Computed values

ωB97M-V//ωB97X-D3(BJ) run on gas-phase electron-impact dissociative ionization Lu(OH) + e⁻ → Lu⁺ + OH + 2e⁻ (remark: not checked against measurements) finished: thermochemical onset at 0 K = 11.27 eV
PBE0-D3(BJ)//ωB97X-D3(BJ) run on dissociation of an isolated Se(SiH3)Cl molecule into Se(SiH3) and Cl⁻ upon capture of a free electron (remark: not checked against measurements) finished: thermochemical onset at 0 K = -0.95 eV
CCSD(T)//ωB97X-D3(BJ) run on dissociation of an isolated AgCl(N2) molecule into Ag(N2) and Cl⁻ upon capture of a free electron (remark: not checked against measurements; a ligand is only loosely held, with no true bond) finished: thermochemical onset at 0 K = 0.15 eV
PBE0-D3(BJ)//ωB97X-D3(BJ) run on gas-phase dissociative electron attachment e⁻ + SnCl3(SMe) → SnCl2(SMe)⁻ + Cl (remark: not checked against measurements) finished: thermochemical onset at 0 K = -0.01 eV